Si: the Si(001) surface with 2 Cl and 2 Ge added, structure 1778d3 by our DFT code (PBEsol) -> energy difference ΔE with respect to the starting configuration -0.44 eV
SrCuSb in P6<sub>3</sub>/mmc, no. 194 by r2SCAN+rVV10 -> net spin moment 0.00 μ_B/atom
SmIr4B4 in P42/n by DFT-r2SCAN -> D<sub>calc</sub> 13.83 g cm⁻³, E<sub>compound</sub> − E<sub>competing</sub> phases -26 meV atom⁻¹, density of states at the Fermi level 0.25 per eV per atom
crystal of GeO<sub>2</sub> grown under hydrogen at 10^−0.5 bar, anion share 0.9 and a temperature of 700 °C, with gallium doping of 10^18.3 per cm³ by VASP (PBEsol with hybrid band edges) (remark: hydrogen from H2 or its compound with the anion, whichever gives it the lower chemical potential) -> acceptor energy level 0.178 eV
AcIn in Pm-3m, (211) surface by r2SCAN+rVV10 -> E<sub>surf</sub> 0.93 J/m²
Hf<sub>3</sub>Be<sub>4</sub>H in Imm2, no. 44, (001) face by DFT-r2SCAN -> E<sub>surf</sub> 1.94 J/m²
InAs with 47% GaAs, doped with 10^19.3 cm⁻³ Zn, grown at 850 °C with anion share 0.2 and 10^−1 bar of hydrogen, annealed at 400 °C by VASP (PBEsol) (remark: in holes, at the solubility limit) -> log₁₀(doping limit/cm⁻³) 20.46
RhH in Fm-3m, no. 225, (111) face, a different cut by DFT-r2SCAN -> E<sub>vac</sub> − E<sub>F</sub> 5.27 eV
Zr<sub>3</sub>Si<sub>5</sub>/Si (doping 1 × 10²⁰ cm⁻³) by our DFT code (PBE) -> electron Schottky barrier -0.0981 eV, work of separation W<sub>sep</sub> 2.32 J/m², E<sub>F</sub> depth into the slab bands 0.098 eV, log₁₀ ρ<sub>c</sub>,p -7.02 Ω cm²
Na–S in Al30In6N36 by HSE06 momentum matrix elements and transition energies -> electron capture coefficient (radiative) 0.147 10⁻¹³ cm³/s
CaThIr in F-43m, no. 216, (110) face by r2SCAN+rVV10 -> E<sub>surf</sub> 1.02 J/m²
NbRh in Pmma, no. 51, (001) face by r2SCAN+rVV10 -> E<sub>vac</sub> − E<sub>F</sub> 4.76 eV
Na<sub>3</sub>POS<sub>3</sub> in Cmc2<sub>1</sub>, no. 36 by DFT-r2SCAN -> net spin moment 0.00 μ_B/atom
PrCoSi<sub>3</sub> in I4mm, no. 107 by DFT-r2SCAN -> volume 16.4 Å3/atom
LiSmCu2P2 in P-3m1 by DFT-r2SCAN -> volume 15.4 Å3/atom
NV⁻ in diamond with back Si at (+0.5, +0.5, 0)% strain, 0.555% ¹³C and 10% ²⁹Si by r2SCAN broken-symmetry total energies -> E<sub>S</sub> − E<sub>T</sub> 0.25 eV
BaZnBr<sub>4</sub> in Pnna, no. 52 by r2SCAN+rVV10 -> volume 32.4 Å3/atom
BaSnPoO<sub>6</sub> in P312, no. 149 by r2SCAN+rVV10 -> volume 16.5 Å3/atom
Th2Rh2In in P4/mbm, (201) surface by DFT-r2SCAN -> r²SCAN adsorption energy E<sub>ads</sub> of molecularly adsorbed CH<sub>4</sub> -0.18 eV, E<sub>ads</sub>(dissociated CH<sub>4</sub>, adjacent fragments, r2SCAN) 0.34 eV
Ba<sub>2</sub>Ag<sub>2</sub>O<sub>3</sub> in C2/m, no. 12 by DFT-HSE06 -> calculated band-gap energy 3.10 eV
Sr<sub>3</sub>ErRhO<sub>6</sub> in R-3c, no. 167 by DFT-r2SCAN -> elongation of the equilibrium morphology 1.72, Wulff shape flatness 1, fractional area of the dominant set of symmetry-equivalent faces on the Wulff polyhedron 55 %, average surface energy γ<sub>avg</sub> of the Wulff particle 1.20 J/m², 5 nm particle formation energy -2.712 eV atom⁻¹, sphericity of the Wulff shape 0.90
B<sub>6</sub>P in R-3m, no. 166 by r2SCAN+rVV10 -> ΔE<sub>f</sub> -0.33 eV atom⁻¹; vs measured: formation enthalpy -129.7 kJ/mol, or -0.19204 eV/atom (298 K, from white phosphorus; uncertainty up to 25 kcal/mol; assumed Debye temperature used, vapour equilibrium)
As-doped ZnTe (10^17.9 cm⁻³) grown at 1000 °C with an anion share of 0.28 by HSE (33% exact exchange) defect energies in mass action -> decimal logarithm of the hole number density per cubic centimetre 17.76, log₁₀(compensating charge density/cm⁻³) 14.23, log10 dopant solubility [cm^-3] 19.71, dopant chemical potential relative to saturation -0.924 eV
AgBiW<sub>2</sub>O<sub>8</sub> in I-4, no. 82 by DFT-r2SCAN -> net spin moment 0.00 μ_B/atom